Simulation summary

- Hf3Mn2Pd (P4/mmm, tetragonal), +2% (110) biaxial strain: WC density of states within about 0.2 eV of the Fermi level 0.602 states/eV per atom